interstitial fluorine in amorphous indium gallium zinc oxide (In:Ga:Zn = 2:1:3) (fluoride site at q = -1, bond lengths F–Zn 2.13 Å, F–In 2.36 and 2.45 Å, Fermi level at the CBM, relative to ½F2) was studied in hybrid DFT (HSE06) (remark: a learned potential made the glass; not checked against measurements; one site in one model), where its E_f (q = -1) equals -2.60 eV.
GaN (wurtzite), Sc content 16.7% of all cation sites, Sc in alternate (0001) layers only (fully relaxed Ga40Sc8N48 supercell, single-domain) was studied in DFT-PBEsol (remark: not checked against measurements), where its e33 equals 1.03 C/m2, its e31 equals -0.44 C/m2, its e15 equals -0.29 C/m2 and its e31,f equals -0.80 C/m2.
The reaction O-H* + MoO2(acac)2 → O-MoO(OH)(acac)2* (MoO2(acac)2 = bis(acetylacetonato)dioxomolybdenum) on amorphous MoO3 with 4.1 OH per nm² (a model of molybdenum's native oxide) (1.46 nm² cell) was studied in optB88-vdW//r²SCAN+rVV10 (remark: r2SCAN+rVV10 missed its lab check on barriers; from a constrained structure, not a true saddle; one patch of a glass that a learned potential made), where its activation barrier from the adsorbed state equals 0.70 eV and its transition-state energy relative to the separated reactants equals -1.23 eV.
Interstitial Ti in β-Si3N4 (space group P63/m) (charge +1, spin 3/2, about S6 symmetry, nucleus: N with 3 Si at 1.71 to 1.73 Å, 4.46 Å from the atom with the most spin, mean of 6 alike) was studied in hybrid DFT (HSE06), where its a_iso(¹⁴N) equals 0.49 MHz, its nitrogen-14 anisotropic hyperfine parameter (A∥ − a)/2 equals 0.10 MHz, its C_Q(¹⁴N) equals -2.38 MHz, its nuclear quadrupole coupling asymmetry η equals 0.03, its net unpaired spin inside the atomic Voronoi polyhedron equals 0.002 electrons and its PAW-sphere p spin population of the atom equals 0.001 electrons.
Within LAK ΔSCF on r²SCAN geometries, low-density a-InGaZnO4 (ρ = 4.75 g/cm³) (no defects introduced) (remark: such values missed their lab check; a learned potential made the glass) is found to have a change in the mean binding-energy difference O 1s less In 3d (relative to crystalline In2O3, highest of 8 quenched samples) of 0.22 eV, a 1σ spread of the change in the mean binding energy difference (O 1s − In 3d) across 8 quenched samples of 0.07 eV, a change in the mean binding-energy difference O 1s less Zn 2p (relative to crystalline ZnO, mean over 8 quenched samples) of -0.29 eV, a change in the mean binding-energy difference O 1s less Zn 2p (relative to crystalline ZnO, lowest of 8 quenched samples) of -0.42 eV, a change in the mean binding-energy difference O 1s less Zn 2p (relative to crystalline ZnO, highest of 8 quenched samples) of -0.17 eV and a 1σ spread of the change in the mean binding energy difference (O 1s − Zn 2p) across 8 quenched samples of 0.1 eV.
P at the Ge position in α-germanium selenide (space group Pnma) was studied in G0W0@r²SCAN + r²SCAN+rVV10 relaxation energies (remark: not converged with the cell's size; not checked against measurements), where its E(+1/-1) - E_VBM equals 0.95 eV.
Within RPBE, a near-interface Si dangling bond with two C and one N back-bonds at nitrided SiO2 on 4H-SiC(11-20) (0.6 Å into the 4H-SiC from interface 1, total charge 0, reaction: Si-H + HCl → Si-Cl + H2) (remark: one path at one site in one model; not checked against measurements) is found to have an initial-state energy relative to the isolated neutral passivated site and gas-phase HCl of 2.36 eV, a transition-state energy relative to the isolated neutral passivated site and gas-phase HCl of 2.89 eV, an E_FS relative to isolated neutral passivated site + HCl(g) of 1.3 eV and a reaction energy from isolated reactants to isolated products of 0.00 eV.
Within r²SCAN+rVV10, the reaction SiMe(NMe2)3 → SiC7H21N3(H)* (in which the surface's O-H bond parts, with what it took from the surface in brackets; SiMe(NMe2)3 = tris(dimethylamino)(methyl)silane) on amorphous SiO2 with 4.1 OH per nm² (1.45 nm² cell) (remark: one patch of a glass that a learned potential made; the reference surface relaxed to a lower form; the slab has a lower form) is found to have a N–H separation at the saddle point for the bond that forms of 1.38 Å, a d_TS(O–H) of the bond cleaved in the reaction of 1.16 Å and a lower limit on the imaginary-mode wavenumber at the TS of 374 1/cm.
Within RPBE on r²SCAN+rVV10 geometries, single Au atom on suspended 1H-MoS2 monolayer with a nearest opposite-face pair of S vacancies at 2% biaxial tension (remark: the same calculation in r2SCAN+rVV10 missed its lab check; the top is a crossing of two electronic states) is found to have a transition-state energy for penetration relative to the free atom of 0.33 eV and a relative energy of the pass-through transition state (zero: adatom on pristine sheet) of 0.68 eV.
the reaction Co(Me-amd)* → Co(CH3NC(CH3)NCH2)* + H* on Co(0001) (Me-amd: N,N'-dimethylacetamidinate) was studied in r²SCAN+rVV10//rev-vdW-DF2 (remark: this method puts whole depositions too far uphill), where its surface reaction energy ΔE, each adsorbate in its own cell equals -0.39 eV.
gaseous TiCl4 (name: titanium tetrachloride) was studied in binary-encounter-Bethe (BEB) theory on Hartree-Fock orbitals with an ωB97M-V threshold (remark: not checked against measurements; Hartree-Fock's electronic state may differ from DFT's), where its electron collisional ionisation rate coefficient in a Maxwellian plasma with kT_e = 2 eV equals 1.8e-16 m³/s, its electron collisional ionisation rate coefficient in a Maxwellian plasma with kT_e = 3 eV equals 2e-15 m³/s, its electron collisional ionisation rate coefficient in a Maxwellian plasma with kT_e = 5 eV equals 1.7e-14 m³/s and its electron collisional ionisation rate coefficient in a Maxwellian plasma with kT_e = 10 eV equals 9.7e-14 m³/s.
F on O's site in amorphous In-Ga-Zn oxide (In:Ga:Zn = 3:2:1) (at an O site originally bonded to Ga at 1.97 Å, In at 2.12 Å, In at 2.19 Å, In at 2.22 Å, Fermi level at the conduction band minimum, against ½F2 and ½O2) was studied in DFT (r2SCAN) (remark: a learned potential made the glass; not checked against measurements; one site in one model), where its E_f (q = +1) equals -1.29 eV.
Within DFT (LDA), Hf0.5Zr0.5O2:Ge (Pca2₁, Ge on 6.25% of cation sites) (single-domain (111) epitaxial film at -2% in-plane biaxial strain, single Hf15Zr15Ge2O64 SQS, 1 ∥ long axis, 3 ∥ polarization defined relative to the fluorite phase) (remark: not checked against measurements) is found to have a second-order elastic constant C44 of 84 GPa, a second-order elastic constant C55 of 86 GPa and a second-order elastic constant C66 of 129 GPa.
Mo(C6H6)* on Mo(321) was studied in r²SCAN+rVV10//rev-vdW-DF2 (remark: the same calculation in rev-vdW-DF2 missed its lab check), where its formation energy with Mo(s), CH4(g) and H2(g) as reference states equals 4.87 eV.
HfCl4 adsorbed on a full inhibitor layer of trimethoxy(propyl)silane (bound by Si(nPr)(OMe)3 + H* → SiC5H13O2* + CH4O; 1.6 per nm²), less one molecule per cell, on amorphous Ta2O5 with 4.7 OH per nm² (1.27 nm² cell, gas at 10 Pa) was studied in transition-state theory on rev-vdW-DF2//r²SCAN+rVV10 (remark: not checked against measurements; one patch of a glass that a learned potential made; the slab has a lower form; with estimated vibrations), where its log10 θ_eq of the intact molecule at 250 °C, neglecting reactions equals -0.3.
The Si-Ge pair (Si_i–Ge_Si) in silicon-I (charge +1, spin 1/2, about Cs symmetry, nucleus: Si with 4 Si at 2.35 to 2.37 Å, 4.47 Å from the atom with the most spin) was studied in hybrid DFT (HSE06) (remark: this charge is never the stable one; the isotropic part lacks core polarization), where its weakest principal silicon-29 hyperfine coupling equals -57.4 MHz, its ²⁹Si principal hyperfine coupling constant (intermediate in magnitude) equals -57.5 MHz and its ²⁹Si A-tensor eigenvalue of greatest magnitude equals -64.3 MHz.
Within DFT-PBEsol, C15 LuRh2 (space group Fd-3m) (r2SCAN structure) is found to have a G/A (ballistic) across (001) of 0.482 ×10¹⁵ S/m², a G/A (ballistic) across (110) of 0.482 ×10¹⁵ S/m² and a G/A (ballistic) across (111) of 0.469 ×10¹⁵ S/m².
antipolar Pbca-HfO2 with 3.12% of the host cations replaced by magnesium and 1.56% of the oxygen sites left vacant to compensate (coherent with the (111) plane of the polar phase at -3% biaxial strain, in its own most stable orientation, one SQS supercell (Hf31MgO63)) was studied in r²SCAN+rVV10 (remark: not checked against measurements), where its energy relative to the polar orthorhombic Pca2_1 film equals -27.0 meV per formula unit.
Within B2GP-PLYP-D3(BJ)//ωB97X-D3(BJ), the dissociative attachment process e + RhCl2(OH) → Cl⁻ + RhCl(OH) in the gas phase (remark: not checked against measurements; a ground state's spin is unsure) is found to have a thermodynamic threshold (T = 0 K) of -1.06 eV.
Within ωB97M-V/C-PCM//B3LYP-D4, the aqueous cleavage of the Sn-O bond of Sn(OH)3-OSn(OH)2CH3 (a cluster model of a tin-oxo resist) by H3PO4 (3 further explicit waters, etchant at 1 mol/L, an alternative to the lowest path found, a path on which the metal first binds the new group) (remark: this method missed its lab check; rough, as a constrained structure stands in for a saddle; the metal has fewer neighbors than in many solids, so may react far more easily than its film; the metal may hold too few waters; ωB97M-V's barriers on metals are below measured ones; forms with a further bridge, which can be much lower, were left out) is found to have an overall free-energy barrier ΔG‡ (25 °C, largest climb from the reactants or any earlier minimum) of 58.9 kJ/mol.
gaseous TiF3(NH3) (name: amminetrifluorotitanium) was studied in ωB97X-D3(BJ), where its length of the shortest bond between central Ti and ligand F equals 1.808 Å, its maximum Ti–F distance (central atom to ligand) equals 1.850 Å, its r(Ti-N) equals 2.193 Å, its narrowest F–Ti–F angle equals 113 °, its widest F–Ti–F angle equals 130 ° and its F-Ti-N bond angle (min.) equals 89 °.
Within hybrid DFT (HSE06), wurtzite AlN with Yb on 16.7% of the cation sites (stress-free, one quasi-random Al40Yb8N48 cell) is found to have an open-circuit LA velocity along c, v_L^D of 8.20 km/s.
Within r²SCAN+rVV10, the reaction HfCp2Cl2 → Hf(C5H5)2Cl* + Cl* (HfCp2Cl2 = dichlorobis(cyclopentadienyl)hafnium) at a full inhibitor layer of acetic acid (bound by AcOH → C2H3O2* + ½ H2; 7.4 per nm²), less one molecule per cell, on bare W(110) (1.48 nm² cell) (remark: not checked against measurements; from a constrained structure, not a true saddle; the inhibitors move aside, over an unknown barrier) is found to have a transition-state energy relative to the separated reactants of 1.43 eV and an activation barrier from the adsorbed state of 1.86 eV.
RuO4 adsorbed on F-terminated amorphous Al2O3 (7.2 F nm⁻²) (in-plane cell area 1.11 nm²) was studied in transition-state theory on HSE06-D3(BJ)//r²SCAN+rVV10 (remark: not checked against measurements; one patch of a glass that a learned potential made; the slab has a lower form), where its activation energy of non-dissociative desorption at 250 °C (Arrhenius) equals 0.80 eV, its decadic logarithm of the molecular desorption rate constant in s⁻¹ at 150 °C equals 6.5, its decadic logarithm of the molecular desorption rate constant in s⁻¹ at 250 °C equals 8.4, its decadic logarithm of the molecular desorption rate constant in s⁻¹ at 350 °C equals 9.6 and its decadic logarithm of the molecular desorption rate constant in s⁻¹ at 450 °C equals 10.4.